crystal & space group & case & functional & remark & result \\
\hline
rutile TiO2 with 1 Lu for Ti and 1 interstitial H in 8 formula units & - & lowest arrangement found, stress-free, space group P1, the ideal rutile cell's axes a ≤ b, single domain at 0 K and fixed strain & r2SCAN+rVV10 with PBEsol's Born charges and ε∞ & this method missed its lab check; undoped rutile TiO2 comes out much too soft & mean static dielectric constant ε$_0$ 74.2; zero-frequency relative permittivity along a 70.9; static permittivity in the b direction 72.8; static dielectric constant along c 79.0 \\
homogeneous gas reaction in which Hf(CH$_3$O)$_4$ and Si$_2$H$_6$ swap ligands to yield HfH(CH$_3$O)$_3$ and CH$_3$OSiH$_2$SiH$_3$ & - & - & ωB97X-D3(BJ) & - & new Hf–H bond length in the first product 1.87 Å; Mayer bond index for the Hf-H bond formed in the first product 0.95; partial atomic charge (Hirshfeld) on Hf in product 1 0.79 e; r_Si–O (new bond in product 2) 1.65 Å; Mayer bond order of the second product's new silicon–oxygen bond 1.14; Hirshfeld charge of the reaction-site Si atom in the second product 0.29 e \\
MoOCl$_4$ on TiN(111) with the next N layer replaced by a full layer of O & - & intact molecule, surface coverage 1.08 nm^-2 & rev-vdW-DF2 & an idealized termination; a bond of the surface opens & shortest bond length between an Cl atom of the adsorbate and an Ti atom of the surface 2.47 Å \\
gas-phase dissociative electron attachment e⁻ + BH3(NHMe2) → BH2(NHMe2) + H⁻ & - & - & PBE0-D3(BJ)//ωB97X-D3(BJ) & not checked against measurements & reaction threshold energy from thermochemistry at 0 K 3.56 eV \\
gas-phase dissociative ionization e⁻ + AlMeI → AlI⁺ + CH3 + 2 e⁻ & - & - & r2SCAN-D4//ωB97X-D3(BJ) & not checked against measurements & reaction threshold energy from thermochemistry at 0 K 10.15 eV \\
an adatom of Li on free-standing monolayer 1T-SnS2 & - & - & HSE06 & such sites, shapes and spins missed their lab check & height of the Li atom above the outermost atomic plane (q = -1) 0.87 Å; net Bader charge of Li in the -1 charge state 0.89 e \\
single Ru adatom at an A-type step on Ru(0001) & - & - & transition-state theory on r2SCAN+rVV10 with PBEsol's prefactor & this method missed its lab check on barriers; the program warned about an electronic state; the slab's magnetism may be an artefact & adatom jump rate per path on the terrace at 25 °C 15000 s⁻¹; adatom jump rate per path on the terrace at 100 °C 700000 s⁻¹; adatom jump rate per path on the terrace at 250 °C 5.8e+07 s⁻¹; adatom jump rate per path on the terrace at 400 °C 6.8e+08 s⁻¹ \\
gas-phase dissociative ionization e⁻ + W(tBu)Cl5 → W(tBu)Cl4⁺ + Cl + 2 e⁻ & - & - & r2SCAN-D4//ωB97X-D3(BJ) & not checked against measurements; a ground state's spin is unsure & reaction threshold energy from thermochemistry at 0 K 9.78 eV \\
pair of neutral Li and Na atoms in vacuum & - & lowest-energy electronic solution found, vs. two non-interacting atoms & scalar-relativistic MP2 & not checked against measurements & interaction energy at a separation of 0.6 Å 79.02 eV; interaction energy at a separation of 0.7 Å 47.66 eV; interaction energy at a separation of 0.8 Å 29.21 eV; interaction energy at a separation of 0.9 Å 18.39 eV; interaction energy at a separation of 1 Å 11.99 eV; interaction energy at a separation of 1.1 Å 8.145 eV \\
amorphous In-Zn oxide (In:Zn = 1:1) & - & O atom (bonded to 3 In and 1 Zn; 3.51 Å from the defect) at interstitial H (charge +1; as a hydroxyl; nearest metals In at 2.6 Å, In at 2.6 Å, In at 2.7 Å, In at 2.8 Å and In at 2.8 Å) & LAK on r2SCAN geometries & such values missed their lab check; a learned potential made the glass; includes a lasting rearrangement of the glass & ¹⁷O C_Q 1.76 MHz \\
Al3Nb & I4/mmm & Al on Nb's site paired with one Nb vacancy, D022 structure & r2SCAN & not checked against measurements & ΔV$_m$ for basal-plane hops 6.4 Å^3; Vineyard attempt frequency in the basal plane 590 THz; magnitude of the imaginary frequency at the saddle point for basal-plane migration 2.9 THz \\
gaseous bis(1-dimethylamino-2-propoxo)nickel (Ni(dmap)2) & - & O atom (bonded to C and Ni; one of 2 alike), molecule in vacuo & r2SCAN+rVV10 & - & bonded O–C distance 1.39 Å; bonded O–Ni distance 1.83 Å \\
heavily doped Ge (Fd-3m) with P substituting for 0.463% of the host atoms (2.0×10²⁰ cm⁻³) & - & neutral dopants in a periodic supercell, undoped r2SCAN lattice parameters, without SOC, CBM taken at L & TASK on r2SCAN geometries & not checked against measurements & E(lowest split CBM level, doped) − E$_{CBM}$(undoped) -0.088 eV; spectral weight (split conduction band edge, lowest level) 24 %; dopant-induced shift of the second-lowest CBM sublevel -0.027 eV; spectral weight of the second-lowest level of the split conduction band edge 74 % \\
HCO on the (111) surface of rhodium precovered with 4.0 CHC species per nm² & - & lateral cell area: 1.01 nm² & optB88-vdW//rev-vdW-DF2 & the same calculation in rev-vdW-DF2 missed its lab check on clean surfaces; the surface itself rearranges; the layer rearranges into a lower form than its reference & E$_f$ [CH$_4$(g)/H$_2$O(g)/H$_2$(g) reference] 1.22 eV \\
a-InGaZnO (In:Ga:Zn = 2:1:2) & - & Zn atom (with a share of the trapped electrons; neighbours O at 1.92, 1.97 and 2.08 Å; nearest metal Zn at 2.41 Å; 2.92 Å from the defect) at an O vacancy holding one H (charge -1; as H on metal; the missing O was bonded to 2 In and 2 Zn; nearest metals In at 2.2 Å, In at 2.2 Å, Zn at 2.5 Å, Zn at 2.9 Å and Zn at 3.0 Å) & r2SCAN & a learned potential made the glass; it may ionize in a larger cell; metals trap two of the electrons, and in HSE06 such forms are almost never as stable as charge +1; includes a lasting rearrangement of the glass & n$_s$(defect) − n$_s$(no defect) within the same atom's sphere 0.07 \\
rutile (titanium dioxide) & - & pair made of aluminum on the titanium site and an oxygen vacancy, charge +2, spin 1/2, about C1 symmetry, nucleus: Ti with 6 O at 1.87 to 2.18 Å, 2.18 Å from the atom with the most spin & HSE06 & - & site-projected net spin of p character (PAW sphere) -0.002 electrons; d-projected spin magnetization within the atom's PAW sphere -0.015 electrons \\